DFT results

Crystal  Space group  Method  Result
TiRh$_{8}$Sn$_{2}$  No. 71  r2SCAN  Drude plasma energy ħΩ_p 3.12 eV; √⟨v_F²⟩ 3.46 ×10⁵ m/s; resistivity–mean free path product (ρλ) 19.5 ×10⁻¹⁶ Ω m²; smallest principal plasma frequency 2.54 eV; max. plasma freq. 3.64 eV; product of resistivity and electron mean free path along the most favourable axis 15.4 ×10⁻¹⁶ Ω m²
LaRh$_{4}$B$_{4}$  No. 86  r2SCAN  volume-normalized absorption cross section of a small nanosphere in water (400–700 nm) 13 μm²/μm³; volume-normalized absorption cross section of a small nanosphere in water (700–1350 nm) 4.8 μm²/μm³
BiCr2TaO8  Cmmm  r2SCAN+U  electron effective mass along a 0.50 m_0; electron m* (∥ c) 0.60 m_0; electron effective mass along b 0.92 m_0
CaNiGe  No. 109  r2SCAN  average atomic basin volume of calcium from Bader analysis 13.8 Å³; average atomic basin volume of nickel from Bader analysis 20.0 Å³; average atomic basin volume of germanium from Bader analysis 25.1 Å³